With PET-MAD-S 1.6 (machine-learned potential), we obtain for the point defect Ti(Nb) in niobium monosulfide (NbS) in P-3m1 (1 in every 18 substituted) an energy of substitution of -1.0 eV.